Calculated properties

crystal, case, method, remark, result
clean GaAs(001)-c(4×4)β surface, "neutral S atom on As's site, surface cell area 1.28 nm²", r2SCAN+rVV10, -, "⟨d(S–host)⟩ for the bonds of S in the top atomic layer 2.33 angstrom; d̄_S-host, fourth atomic layer 2.45 angstrom; average S–host bond length for S in the sixth atomic layer 2.47 angstrom; mean length of the S atom's bonds to the host (in the eighth atomic layer) 2.46 Å"
Cl-covered Ge(110), "neutral S atom on Ge's site, 1.36 nm² cell", r2SCAN+rVV10, includes the strain of a crowded layer, ⟨d(S–host)⟩ for the bonds of S in the top atomic layer 2.45 angstrom; avg. S-host bond length (S in atomic layer 3) 2.41 angstrom; average S–host bond length for S in the sixth atomic layer 2.54 angstrom; average S–host bond length in the top atomic layer with the site's Cl removed 2.42 angstrom